Simulation summary

hydroxylated monoclinic ZrO2(-111), with 4.5 bridging OH per nm², surface Zr atom (bonded to 7 O, and to F of the adsorbate; 1.5 Å below the adsorbate-free surface's top heavy atom) beside intact adsorbed HF, coverage 0.75 per nm²; PBEsol ΔSCF on r2SCAN+rVV10 geometries (remark: its lab check passed, but had no case like this; at best metastable, as a reacted form is lower; less sure for a transition metal in a compound); Zr 3d5/2 chemical shift referenced to the substrate's own Zr 3d5/2 line 0.36 eV